Computed values

Compound & System & Theory & Remark & Result \\
\hline
a free-standing (111) film of 5 cation layers cut from polar orthorhombic (Pca21) HfO2 & polar axis c, 1×2 cell, with 3 × (F⁻ added on the positive face and O replaced by F on the negative face) per 90 Å² cell & r2SCAN+rVV10 & not checked against measurements & cation Bader charge averaged over cation layer 1 (layer 1 at the positive polar face) 2.66 e; cation Bader charge averaged over cation layer 2 (layer 1 at the positive polar face) 2.66 e; cation Bader charge averaged over cation layer 3 (layer 1 at the positive polar face) 2.66 e; cation Bader charge averaged over cation layer 4 (layer 1 at the positive polar face) 2.66 e; cation Bader charge averaged over cation layer 5 (layer 1 at the positive polar face) 2.65 e \\
freestanding Hf0.5Zr0.5O2 membrane with (001) faces and 12 cation layers, derived from the tetragonal P42/nmc polymorph & Miller indices referred to a 3.6 × 3.6 × 5.2 Å cell, alternating Hf and Zr planes, clean surface & r2SCAN+rVV10 & not checked against measurements & avg. cation Bader charge, cation layer no. 1 from surface, avg. of both faces 2.59 e; avg. cation Bader charge, cation layer no. 2 from surface, avg. of both faces 2.66 e; avg. cation Bader charge, cation layer no. 3 from surface, avg. of both faces 2.67 e; avg. cation Bader charge, cation layer no. 4 from surface, avg. of both faces 2.68 e; avg. cation Bader charge, cation layer no. 5 from surface, avg. of both faces 2.68 e; avg. cation Bader charge, cation layer no. 6 from surface, avg. of both faces 2.68 e \\
Pca2_1 ZrO2 (101) slab in vacuum (8 cation layers) & bulk P ∥ c, 1 × [substitutional N_O on the +P face, H⁺(ads) on the −P face] per 37 Å² cell & r2SCAN+rVV10 & not checked against measurements & cation Bader charge averaged over cation layer 1 (layer 1 at the positive polar face) 2.54 e; cation Bader charge averaged over cation layer 2 (layer 1 at the positive polar face) 2.61 e; cation Bader charge averaged over cation layer 3 (layer 1 at the positive polar face) 2.65 e; cation Bader charge averaged over cation layer 4 (layer 1 at the positive polar face) 2.68 e; cation Bader charge averaged over cation layer 5 (layer 1 at the positive polar face) 2.68 e; cation Bader charge averaged over cation layer 6 (layer 1 at the positive polar face) 2.68 e \\